With r²SCAN+rVV10, we obtain for the reaction RuO4 → RuO4* (in which the surface's Si-N bond parts) at a full inhibitor layer of benzotriazole (bound by benzotriazole + NH2* → C6H4N3* + NH3; 3.4 per nm²), less one molecule per cell, on amorphous Si$_{3}$N$_{4}$, surface groups: 4.3 NH$_{2}$/nm² + 4.3 NH/nm² (supercell area of 1.16 nm²) (remark: not checked against measurements; from a constrained structure, not a true saddle; its edge-sharing tetrahedra may be unusually reactive; one patch of a glass that a learned potential made; the slab has a lower form) an energy of the transition state with respect to the separated reactants of 3.82 eV, a surface reaction barrier starting from the adsorbed state of 4.51 eV and a shift of the transition-state energy by the inhibitor, inhibited less uninhibited surface, each at its best site of 3.41 eV.
Calculations on the reaction O-H* + Ru(tmm)(CO)3 → O-Ru(CO)3(tmm·H)* (Ru(tmm)(CO)3 = tricarbonyl(trimethylenemethane)ruthenium) at a full inhibitor layer of tris(dimethylamino)(methyl)silane (bound by SiMe(NMe2)3 + H* → SiC5H15N2* + C2H7N; 0.7 per nm²) on methylated a-SiO$_{2}$ slab modeling SiOCH, bearing 2.8 Si-CH$_{3}$ groups and 1.4 OH groups per nm² (supercell area of 1.45 nm²) with r²SCAN+rVV10 (remark: not checked against measurements; one patch of a glass that a learned potential made; the slab may have a lower form) yield an energy of the transition state with respect to the separated reactants of 1.21 eV, a surface reaction barrier starting from the adsorbed state of 1.77 eV, a shift of the transition-state energy by the inhibitor, inhibited less uninhibited surface, each at its best site of 0.76 eV and a reaction energy from the separated reactants to the adsorbed products of 0.29 eV.
With optB88-vdW//r²SCAN+rVV10, we obtain for the reaction MoCl5 → MoCl4* + Cl* at a full inhibitor layer of HCOOH (bound by HCOOH → CHO2* + ½ H2; 7.4 per nm²) on clean (110) facet of W (supercell area of 1.48 nm²) (remark: not checked against measurements; from a constrained structure, not a true saddle; the inhibitors move aside, over an unknown barrier; the top may be a constrained point on the way into the layer) an energy of the transition state with respect to the separated reactants of -0.61 eV and a shift of the transition-state energy by the inhibitor, inhibited less uninhibited surface, each at its best site of 5.39 eV.
Calculations on the reaction O-H* + MoCl5 → O-MoCl4* + HCl at a full inhibitor layer of butylphosphonic acid (bound by BuPO3H2 + OH* → PC4H10O3* + H2O; 3.3 per nm²) on amorphous HfO2 with 6.7 OH per nm² (1.19 nm² cell) with r²SCAN+rVV10 (remark: not checked against measurements; a higher saddle may lie on the way; an unconfirmed saddle; one patch of a glass that a learned potential made) yield an energy of the transition state with respect to the separated reactants of 0.18 eV, a surface reaction barrier starting from the adsorbed state of 0.76 eV and a shift of the transition-state energy by the inhibitor, inhibited less uninhibited surface, each at its best site of 2.13 eV.
With PBE0-D3(BJ) on r²SCAN+rVV10 geometries, we obtain for the reaction Si-O + H2O → Si-OH + H-O of one molecule with one Si-O bond in glassy Y$_{2}$Si$_{2}$O$_{7}$ (lowest of all such bonds tested) (remark: barely checked against measurements; a learned potential made the glass; probably about 0.2 eV too low, to judge by coupled cluster on molecules; the search is unsure in glasses with a metal; the molecule may have easier ways to react; the attacked bond doesn't fully break; includes a lasting rearrangement of the glass; a higher saddle may lie on the way) a transition-state energy relative to the gas-phase molecule and pristine glass of -0.10 eV.
With rev-vdW-DF2//r²SCAN+rVV10, we obtain for the reaction [C2H3O2]* + HfCp2Cl2 → Cl* + [C2H3O2]Hf(C5H5)2Cl* (HfCp2Cl2 = dichlorobis(cyclopentadienyl)hafnium) at a full inhibitor layer of acetic acid (bound by AcOH → C2H3O2* + ½ H2; 7.6 per nm²), less one molecule per cell, on clean (0001) facet of Ru (supercell area of 1.57 nm²) (remark: not checked against measurements; from a constrained structure, not a true saddle) an energy of the transition state with respect to the separated reactants of 1.73 eV and a surface reaction barrier starting from the adsorbed state of 2.13 eV.
With PBE0-D3(BJ) on r²SCAN+rVV10 geometries, we obtain for the reaction Si-N + NH3 → Si-NH2 + H-N of one molecule with one Si-N bond in glassy Hf$_{2}$Si$_{2}$O$_{5}$N$_{2}$ (lowest of all such bonds tested) (remark: barely checked against measurements; a learned potential made the glass; probably about 0.2 eV too low, to judge by coupled cluster on molecules; the search is unsure in glasses with a metal; a higher saddle may lie on the way) a transition-state energy relative to the gas-phase molecule and pristine glass of -0.27 eV.
Calculations on the reaction GaCl3 → GaCl2* + Cl* at a full inhibitor layer of aniline (bound by aniline → C6H6N* + ½ H2; 2.6 per nm²), less one molecule per cell, on clean (110) facet of Mo (supercell area of 1.54 nm²) with rev-vdW-DF2//r²SCAN+rVV10 (remark: not checked against measurements; the top may be a constrained point on the way into the layer) yield an energy of the transition state with respect to the separated reactants of -0.32 eV.